compound	space group	case	functional	result	experiment
Ca7GaIr16O48	Cm, no. 8	-	r2SCAN	formation energy -1.3 eV atom⁻¹	-
ordered In0.25Al0.75N	Cm, no. 8	-	r2SCAN	net spin moment 0.0 μ_B/atom	-
Ba2Y2Zn8O13	Cm, no. 8	-	HSE06	computed direct band gap 3.21 eV	-
SrLaNiRuO6	Pc	-	r2SCAN	net spin moment 0.0 μ_B/atom	-
Rb2TiSi3O9	P6_3/m, no. 176	-	r2SCAN	incompressibility 80 GPa	-
La4Ni3RuSi4	P-4m2, no. 115	-	r2SCAN	formation energy -0.7 eV atom⁻¹	-
BaSi(PO4)2	C2/m, no. 12	-	r2SCAN	incompressibility 90 GPa	-
Ba2ZrO3	Immm	-	r2SCAN	mean atomic volume 19 Å^3/atom	-
orthorhombic vanadyl sulfate	-	(101)-oriented surface	r2SCAN+U	IP 7.2 eV	-
orthorhombic Cu8GeS6	-	(100)-oriented surface	r2SCAN	specific surface energy 0.3 J m-2	-
Sr2Bi2S5	P-3m1, no. 164	-	r2SCAN	formation energy -1.3 eV atom⁻¹	-
CdI2-type rhodium ditelluride	-	-	r2SCAN	formation energy -0.4 eV atom⁻¹	-
scandium niobate (ScNbO4)	P2_1/c, no. 14	-	HSE06	net spin moment 0.0 μ_B/atom	-
YBiTe3	R3m	-	r2SCAN+rVV10	lowest energy change on exchanging the positions of two dissimilar atoms 0.05 eV	-
FeIrO4	Cmmm, no. 65	ion: O, by: vacancy, directions: 3	r2SCAN (on a learned potential's structures, which DFT didn't relax again where its forces were small, with any size correction from that potential's own relaxations)	3D percolation barrier for vacancy-mediated O migration 1.83 eV	-
half-Heusler LiMgSb	F-43m	-	r2SCAN+rVV10	incompressibility 41 GPa	-
Ti3GeC2	P6_3/mmc, no. 194	-	r2SCAN+rVV10	ρ 5.45 g/cm3; energy relative to competing phases -9 meV atom⁻¹; cohesive energy (E_coh) 6.69 eV atom⁻¹; DOS at the Fermi level 0.32 per eV per atom	density 5.55 g/cm³ (theoretical density from lattice parameters)
Zr4Zn2O	C2/m, no. 12	(31-1)-oriented surface	r2SCAN	specific surface energy 1.6 J m-2	-
Ga14AlWO24	P1, no. 1	-	HSE06	computed E_gap 0.7 eV	-
YHfN2	I4_1/amd, no. 141	(001)-oriented surface, slab: large	r2SCAN	energy of hydrogen adsorption with the regularized-restored SCAN (r²SCAN) functional -0.57 eV	-
Mg3RhSn	Cmcm, no. 63	(170)-oriented surface	r2SCAN	work function Φ 3.7 eV	-
La27MnIr17	P1	(101) surface	r2SCAN	specific surface energy 0.8 J m-2	-
zeta-dimanganese nitride	Pbcn, no. 60	dilute H solute	r2SCAN	enthalpy of solution of H substituting for N 0.04 eV; E_sol(H_N) at the solubility limit 0.10 eV; misfit volume of substitutional hydrogen on the nitrogen sublattice -2.5 Å^3	-
β-magnesium molybdate	-	-	r2SCAN	incompressibility 94 GPa	-